DFT results

At the r2SCAN+rVV10 level, Ra4TiAs4 [P-43n, #218] shows a mass per unit volume of 6.37 g/cc, an E_compound − E_competing phases of -57 meV/atom and a cohesion energy of 3.89 eV/atom.

At the r2SCAN level, Sr4SnN4 [P-1] shows an incompressibility of 74 GPa.

At the HSE06 level, PtIn7Se20 [P1, #1] shows a computed min. direct gap of 1.24 eV.

At the r2SCAN level, Y2GaGe2 [Immm, #71] shows a formation energy of -0.80 eV/atom.